First-principles data

formula	symmetry	theory	result
NaHBrI	Pm	DFT (PBEsol)	energy of formation -0.87 eV per atom
MgLaYAl	F-43m, No. 216	DFT (r2SCAN)	bulk modulus 49 GPa